Computed values

rev-vdW-DF2 run on atomic H on TaSi2(10-12), Si termination, precovered by 5.9 Si per nm², 1.53 nm² cell (remark: the search may have missed a lower arrangement of the layer) finished: minimum adsorbate–surface H–Si distance = 1.50 Å